TaNbO₅ (#10), +1.2% equibiaxial strain in (001) by optB88-vdW => electron band mass 1.37 m₀
NbTa₂ (#164) by revPBE => density of states within about 0.2 eV of the Fermi energy 1.362 states/eV per atom, ⟨v_F⟩ 3.731 10⁵ m/s
GaAlP₂ (#115), under uniaxial strain of +0.75% in the [100] direction by PBE+D3(BJ) => volume 20.4 Å^3/atom
InGaSTe (#31) by PBEsol => electron band mass 0.24 m₀